DFT results

[GGA-PBE] trigonal MgSiN₂ (P3m1, #156), carbon at the nitrogen position (4-fold site), substituted fraction x = 1/18: net spin magnetisation per cell = 1 μ_B, maximum spin magnetic moment on a single atom = 0.316 μ_B
[PBE+D3] Mg3ZnO4 (Pmm2), Li substituting for Zn, under +0.75% of biaxial strain in the (010) plane ({0001} on the underlying hexagonal axes), 1 in 4 (remark: doubtful): net spin magnetisation per cell = 0.481 μ_B, maximum spin magnetic moment on a single atom = 0.106 μ_B